According to PET-MAD-S 1.6 (machine-learned potential), Au9HgSn2 (C2) has a volume per atom of 18.9 Å^3/atom.
According to DFT-PBE, MgCr2Se4 (Fd-3m) has a volume per atom of 22.2 Å^3/atom.